tetragonal nickel disilicide (NiSi2) in #140, (100) slab, 11.0 Å thin film / PBE / work function: 4.9 eV; vs expt.: NiSi2 (Fm-3m): work function = 5.03 eV
trigonal ordered NbSe1.75Te0.25 in #156, neutral Te(Se) defect (site 2 of 7), 36-atom supercell / PBE+D3(BJ) (remark: doubtful) / DOS within ~0.4 eV of E_F: 0.735 states/eV per atom
HfO2 in P-3m1, neutral O vacancy, 27-atom cell / PBE / theoretical largest energy gap near the Fermi level: 2.870 eV / theoretical gap between the highest occupied and lowest unoccupied levels: 0.898 eV; vs expt.: HfO2 (phase not stated): band gap = 5.6 eV (approximate, gate dielectric)
tetragonal V2AlO4 in #141, neutral Al(V) defect, 28-atom supercell / PBE / M_tot per cell: 1.983 Bohr magnetons / maximum site-projected spin moment: 1.881 Bohr magnetons
trigonal AuCuSn2 in #156 / PET-OMat-S (machine-learned potential) / G_Hill: 23.84 GPa / modulus of elasticity (Hill average): 64.38 GPa / single-crystal elastic constant C11: 93.75 GPa / single-crystal elastic constant C12: 60.22 GPa / single-crystal elastic constant C13: 52.84 GPa / single-crystal elastic constant C33: 128.0 GPa
orthorhombic Sr2SnS4 in #40, neutral V(Sr) defect (8-fold site), 28-atom supercell / HSE03 (remark: doubtful: the k-mesh, or the interpolation on it, may be too coarse) / M_tot per cell: 0.000 Bohr magnetons / maximum site-projected spin moment: 0.131 Bohr magnetons
orthorhombic VWCo2Si2(010) slab in #26, 20.4 Å thin film / r2SCAN (remark: doubtful: it includes the strain energy of another functional's geometry) / surface energy: 3.1 J/m²
L12 Fe3Pt in Pm-3m, (111) surface, 8.6 Å film / PW91 / work function: 4.9 eV